Sc₈SiTe₄Se₃ in #166 by DFT (r2SCAN) -> mean Bader basin volume (Sc) 12.0 Å³, mean Bader basin volume (Si) 31.2 Å³, mean Bader basin volume (Te) 37.1 Å³, mean Bader basin volume (Se) 30.1 Å³
RbGeVSe₃ in #11 by r²SCAN+rVV10 -> mean field temperature 883 K, Curie Weiss temperature 883 K, magnon bandwidth 395 meV
ZrAu in #123 by DFT (r2SCAN) -> unscreened plasma energy of free electrons 6.38 eV, least unscreened plasma energy over polarisations 5.96 eV, lowest plasmon 12.83 eV, plasmonic quality −ε1/ε2 at 633 nm 0.64, sunlight absorbed by an opaque piece 35 %, daylight through a 10 nm film 41 %
C₅H₄CaN₂O₅ in #14 by hybrid DFT (HSE06) -> calculated band gap 3.74 eV
C14H12N2O3S in P-1 by r²SCAN+rVV10 -> calculated band gap 2.53 eV
BaSrZnS3 in Pnma by r²SCAN+rVV10 -> energy above hull 28 meV/atom, cohesive energy 4.47 eV/atom, density 4.27 g/cm³
CaPtBr₅ in #15 by r²SCAN+rVV10 -> field gradient Vzz (Ca) 3.25 ×10²¹ V/m², field gradient's asymmetry (Ca) 0.34, quadrupole coupling size (Ca) 3.21 MHz, highest NQR line (Ca) 0.680 MHz
beta-LiUO₂(AsO₄) in #2 by DFT (r2SCAN) -> electron mass (along a) 49 m_e
BaAg₂Si₂ in #129 by DFT (r2SCAN) -> states at the Fermi level 0.43 per eV per atom
Rb₂TaTe₃O₁₂ in #166 by DFT (r2SCAN) -> nearest neighbours (Te–O) 1.93 Å, nearest neighbours (Ta–O) 1.98 Å, nearest neighbours (Rb–O) 3.15 Å
CdInGaTe₂Se₂ in #5 by r²SCAN+rVV10 -> distance to the next valence band 0.08 eV
Ca₂Rh₂O₇ in #227 by DFT (r2SCAN) -> colour CIELAB (L*) 43, colour CIELAB (a*) 10, colour CIELAB (b*) -18, colour CIELAB (C*) 20
NbMn₂Co₃ in #65 by DFT (r2SCAN) -> states at the Fermi level per eV per atom of its element (Nb 4d) 0.55, states at the Fermi level per eV per atom of its element (Mn 3d) 0.22, states at the Fermi level per eV per atom of its element (Co 3d) 0.19
Sr2Au4Ga3Si in P-4m2 by DFT (r2SCAN) -> width of hyperbolic range 0.00 eV, mean interband ε2 from 800 to 2500 nm 40
MnAl₂Se₃S in #1 by DFT (r2SCAN) -> field gradient Vzz (Mn) 1.89 ×10²¹ V/m², field gradient's asymmetry (Mn) 0.69, quadrupole coupling size (Mn) 15.1 MHz, highest NQR line (Mn) 4.21 MHz, field gradient Vzz (S) -7.17 ×10²¹ V/m², field gradient's asymmetry (S) 0.59
C8H12CuN6O6 in P-1 by r²SCAN+rVV10 -> mean electron mass 30.00 electron masses
Ba2GaGeP in P21/m by r²SCAN+rVV10 -> electron density of states mass 1.7 m_e, effective density of conduction states at 300 K 5.4e+19 per cm³, distance to the next conduction band 0.00 eV, hole mass 0.23 m_e, hole density of states mass 0.54 m_e, effective density of valence states at 300 K 9.9e+18 per cm³
Pd₇SbP₂ in #139 by DFT (r2SCAN) -> states at the Fermi level 0.48 per eV per atom
Ni3MnS4 in P-43m by DFT (r2SCAN) -> energy of formation -0.53 eV per atom
Li4DyTm3S8 in R-3m by DFT (r2SCAN) -> mean Bader basin volume (Li) 3.9 Å³, mean Bader basin volume (Dy) 15.1 Å³, mean Bader basin volume (Tm) 14.0 Å³, mean Bader basin volume (S) 30.6 Å³
Rb₂VTe₂S in #2 by r²SCAN+rVV10 -> electrons per atom (filled shells, Te 5p) 4.8, band centre from the valence band top (filled shells, Te 5p) -1.54 eV, electrons per atom (filled shells, S 3p) 4.7, band centre from the valence band top (filled shells, S 3p) -3.29 eV
Pd₄Au₄Sn in #139 by DFT (r2SCAN) -> electrons per atom (filled shells, Sn 5p) 2.6, band centre from the Fermi level (filled shells, Sn 5p) -4.78 eV
C₈H₇BrO₂ in #4 by r²SCAN + spin-orbit coupling -> valence spin splitting 0.00 meV, conduction spin splitting 0.00 meV
RbBeAsO₄ in #33 by hybrid DFT (HSE06) -> calculated least direct gap 6.02 eV, calculated band gap with spin-orbit coupling 6.02 eV